Computed values

- Au₃Ni (P4/mmm), Cu replacing Au (Cu_Au) (next to 12 Au), 1 in 24: DFT-PBEsol substitution energy 0.01 eV
- LuSi₂NbO₈ (I4̄), Al replacing Si (Al_Si) (site 2 of 2), 1 in 8: r²SCAN+D3(BJ) substitution energy 2.14 eV
- D022 vanadium trialuminide, Mg replacing Al (Mg_Al) (site 1 of 2), 1 in 27: DFT-HSE06 substitution energy 1.15 eV
- TaHfN (P4/nmm), Nb replacing Ta (Nb_Ta), 1 in 8: PET-OMAD-S (machine-learned potential) substitution energy 0.04 eV
- TlSe-type InGaTe2 (I4/mcm), Cu substituting for Ga, 1 in 8: DFT-HSE06 (remark: doubtful: it includes the strain energy of another functional's geometry) substitution energy 1.38 eV
- Na5BrI4 (I4/mmm), Te substituting for I (site 2 of 2), 1 in 12: DFT (LDA) (remark: doubtful: it includes the strain energy of another functional's geometry) substitution energy 3.23 eV
- Zn₃CdSe₂Te₂ (Amm2), As replacing Te (As_Te) (next to 2 Cd and 2 Zn), 1 in 8: r²SCAN+D3(BJ) (remark: doubtful: it includes the strain energy of another functional's geometry) substitution energy 1.24 eV
- Ca3AsClBr2 (P4/mmm), Se substituting for As, 1 in 4: r²SCAN+rVV10 substitution energy -0.34 eV
- Ni₅GeSi (P4/mmm), Al replacing Ge (Al_Ge), 1 in 4: MACE-MPA-0 (machine-learned potential) substitution energy -0.60 eV
- NbMo3 (P4/mmm), Sn substituting for Nb, 1 in 8: DFT-r2SCAN substitution energy 1.47 eV
- rhombohedral molybdenum diboride, Zr replacing Mo (Zr_Mo), 1 in 8: DFT-r2SCAN substitution energy -0.58 eV
- Cu2GeTe3 (Cc), Bi substituting for Ge, 1 in 6: DFT-HSE06 substitution energy 0.72 eV